DFT results

r2SCAN+rVV10 run on CuSe2Te2 [C2/c, No. 15] finished: permittivity at 633 nm (ε1) = 5.9, permittivity at 633 nm (ε2) = 11
DFT-r2SCAN run on Rh12Si6Sr [R-3m, No. 166] finished: permittivity at 633 nm (ε1) = 1.8, permittivity at 633 nm (ε2) = 18
DFT-r2SCAN run on Co2CrMn [P4/mmm, No. 123] finished: permittivity at 633 nm (ε1) = 12, permittivity at 633 nm (ε2) = 38
DFT-r2SCAN run on GaMgPt [P63/mmc, No. 194] finished: permittivity at 633 nm (ε1) = -15, permittivity at 633 nm (ε2) = 10
DFT-r2SCAN run on Ba2InIr3Sn4 [P-4m2, No. 115] finished: permittivity at 633 nm (ε1) = -6.9, permittivity at 633 nm (ε2) = 16
DFT-r2SCAN run on Ge2Pt5 [C2/c, No. 15] finished: permittivity at 633 nm (ε1) = -4.8, permittivity at 633 nm (ε2) = 25
DFT-r2SCAN run on CaLa3Pt8 [R3m, No. 160] finished: permittivity at 633 nm (ε1) = -4.2, permittivity at 633 nm (ε2) = 22
DFT-r2SCAN run on IrMnRhTi [F-43m, No. 216] finished: permittivity at 633 nm (ε1) = 8.1, permittivity at 633 nm (ε2) = 22
DFT-r2SCAN run on AsCNTi3 [P-3m1, No. 164] finished: permittivity at 633 nm (ε1) = -4.4, permittivity at 633 nm (ε2) = 19
DFT-r2SCAN run on NbNi5Zn4 [P4/mmm, No. 123] finished: permittivity at 633 nm (ε1) = -8.5, permittivity at 633 nm (ε2) = 18
DFT-r2SCAN run on YAlSi [I41md] finished: permittivity at 633 nm (ε1) = 0.77, permittivity at 633 nm (ε2) = 24
DFT-r2SCAN run on Cu2Pt3Y [P6/mmm, No. 191] finished: permittivity at 633 nm (ε1) = -5.0, permittivity at 633 nm (ε2) = 26
DFT-r2SCAN run on CoNi6Zn [P4/mmm] finished: permittivity at 633 nm (ε1) = -13, permittivity at 633 nm (ε2) = 23
DFT-r2SCAN run on N3ScTi2 [Immm, No. 71] finished: permittivity at 633 nm (ε1) = -3.8, permittivity at 633 nm (ε2) = 1.7
DFT-r2SCAN run on Ge2Pt4Sr3 [C2/m, No. 12] finished: permittivity at 633 nm (ε1) = 1.0, permittivity at 633 nm (ε2) = 12
DFT-r2SCAN run on Al3Cu3HfZr2 [Amm2, No. 38] finished: permittivity at 633 nm (ε1) = 3.4, permittivity at 633 nm (ε2) = 22